We ran r2SCAN+rVV10 on monoclinic Ba6Sb2NSe in P21/c and found that its computed band gap E_g is 0.00 eV. When tetragonal RbBaPaSe4 in I4mm is calculated with r2SCAN+rVV10, the splitting of the top two valence bands is 0.36 eV.